Simulation summary

According to r2SCAN with HSE06 band edges, substitutional nitrogen on the oxygen site (NO) in GaAlO3 (Pna2_1) (Wyckoff position 4a (0.02, 0.68, 0.06)) has a N_unpaired (q = +1) of 2, a N_unpaired (q = 0) of 1 and a N_unpaired (q = -1) of 0.00.

According to r2SCAN with HSE06 band edges, the calcium self-interstitial (Ca_{i}) in SrCaF4 (R-3m) (remark: further charges may be stable) has a N_unpaired (q = +2) of 0.00, a N_unpaired (q = +1) of 1 and a N_unpaired (q = 0) of 2.

At the r2SCAN with HSE06 band edges level, substitutional fluorine on the sulfur site (FS) in AgBiSCl2 (Cmcm) shows a N_unpaired (q = +1) of 0.00, a N_unpaired (q = 0) of 1 and a N_unpaired (q = -1) of 0.00.

According to r2SCAN+rVV10 with HSE06 band edges, a tellurium vacancy (VTe) in Ba2OTe (P4/nmm) has a N_unpaired (q = +2) of 0.00, a N_unpaired (q = +1) of 1 and a N_unpaired (q = 0) of 0.00.

According to r2SCAN with HSE06 band edges, a fluorine vacancy (VF) in CsAu2F7 (C2/c) (crystallographic site 8f, atomic coordinates (0.13, 0.03, 0.05)) has a N_unpaired (q = +1) of 0.00, a N_unpaired (q = 0) of 1 and a N_unpaired (q = -1) of 0.00.

At the r2SCAN+rVV10 with HSE06 band edges level, substitutional carbon on the arsenic site (CAs) in monoclinic SiAs (atomic position 4i: 0.33, 0, 0.33) shows a N_unpaired (q = 0) of 1 and a N_unpaired (q = -1) of 0.00.

According to r2SCAN+rVV10 with HSE06 band edges, Re on W's site in W2MoSe6 (P-6m2) has a N_unpaired (q = +1) of 0.00, a N_unpaired (q = 0) of 1 and a N_unpaired (q = -1) of 0.00.

At the r2SCAN+rVV10 with HSE06 band edges level, a magnesium vacancy (VMg) in Mg2HgTe3 (Cc) (Wyckoff position 4a (0.0, 0.25, 0.5)) (remark: further charges may be stable) shows a N_unpaired (q = +2) of 0.00, a N_unpaired (q = -1) of 1 and a N_unpaired (q = -2) of 0.00.

At the r2SCAN with HSE06 band edges level, substitutional chromium on the copper site (CrCu) in Cu2BeSiS4 (I-42m) (remark: further charges may be stable) shows a N_unpaired (q = +2) of 3, a N_unpaired (q = +1) of 4, a N_unpaired (q = 0) of 5 and a N_unpaired (q = -2) of 3.

According to r2SCAN with HSE06 band edges, substitutional aluminum on the hafnium site (AlHf) in Hf3SiO8 (I-42m) (Wyckoff position 4d (0, 0.5, 0.25)) has a N_unpaired (q = +1) of 0.00, a N_unpaired (q = 0) of 1 and a N_unpaired (q = -1) of 0.00.

According to r2SCAN with HSE06 band edges, substitutional europium on the bismuth site (EuBi) in Sr2Bi2O2S3 (C2/m) has a N_unpaired (q = 0) of 6, a N_unpaired (q = -1) of 7 and a N_unpaired (q = -2) of 8.

According to r2SCAN with HSE06 band edges, La vacancy in Ruddlesden-Popper SrLa2Al2O7 (I4/mmm) (remark: further charges may be stable) has a N_unpaired (q = -2) of 1 and a N_unpaired (q = -3) of 0.00.

According to r2SCAN+rVV10 with HSE06 band edges, substitutional nitrogen on the sulfur site (NS) in orthorhombic Bi2S3 (4c site (0.21, 0.25, 0.31)) has a N_unpaired (q = +3) of 2, a N_unpaired (q = +2) of 1, a N_unpaired (q = +1) of 0.00 and a N_unpaired (q = -1) of 0.00.

At the r2SCAN+rVV10 with HSE06 band edges level, Se vacancy in beta-GaSe (P63/mmc) shows a N_unpaired (q = 0) of 0.00, a N_unpaired (q = -1) of 1 and a N_unpaired (q = -2) of 0.00.

At the r2SCAN with HSE06 band edges level, a zinc vacancy (VZn) in Zn2TaN3 (Cmc2_1) shows a N_unpaired (q = +1) of 1, a N_unpaired (q = 0) of 0.00, a N_unpaired (q = -1) of 1 and a N_unpaired (q = -2) of 0.00.

According to r2SCAN+rVV10 with HSE06 band edges, substitutional tin on the bismuth site (SnBi) in BiInSe3 (R3m) has a N_unpaired (q = 0) of 1 and a N_unpaired (q = -1) of 0.00.

According to r2SCAN with HSE06 band edges, Li on Sr's site in BaSr2MgSi2O8 (P-3m1) (remark: further charges may be stable) has a N_unpaired (q = 0) of 1 and a N_unpaired (q = -1) of 0.00.

According to r2SCAN+rVV10 with HSE06 band edges, a phosphorus vacancy (VP) in Rb2Zn2AsP (P-6m2) (remark: further charges may be stable) has a N_unpaired (q = +1) of 0.00 and a N_unpaired (q = 0) of 1.

At the r2SCAN with HSE06 band edges level, substitutional europium on the mercury site (EuHg) in Cu2HgSiTe2S2 (C2) shows a N_unpaired (q = 0) of 7.

According to r2SCAN+rVV10 with HSE06 band edges, Eu on Sb's site in InSbS3 (Pnma) has a N_unpaired (q = 0) of 6 and a N_unpaired (q = -1) of 7.

At the r2SCAN with HSE06 band edges level, substitutional cobalt on the beryllium site (CoBe) in Be5Te3Se2 (I-4m2) (reduced coordinates (0, 0, 0.2), position 4e) (remark: further charges may be stable) shows a N_unpaired (q = 0) of 3 and a N_unpaired (q = -1) of 2.

At the r2SCAN with HSE06 band edges level, interstitial copper (Cu_{i}) in YF3 (P6_3/m) (remark: further charges may be stable) shows a N_unpaired (q = +3) of 2, a N_unpaired (q = +2) of 1, a N_unpaired (q = +1) of 0.00, a N_unpaired (q = 0) of 1 and a N_unpaired (q = -1) of 0.00.

According to r2SCAN+rVV10 with HSE06 band edges, substitutional germanium on the arsenic site (GeAs) in K3BAs2 (C2/c) (remark: further charges may be stable) has a N_unpaired (q = 0) of 1 and a N_unpaired (q = -1) of 0.00.

At the r2SCAN with HSE06 band edges level, interstitial hydrogen (H_{i}) in Y2WO6 (P2_12_12_1) shows a N_unpaired (q = +1) of 0.00, a N_unpaired (q = 0) of 1 and a N_unpaired (q = -1) of 0.00.